First-principles data

In4Rh2Ir(10-11) surface in R-3m, #166, 3.8 Å film | DFT (r2SCAN) | E_surf: 1.3 J m-2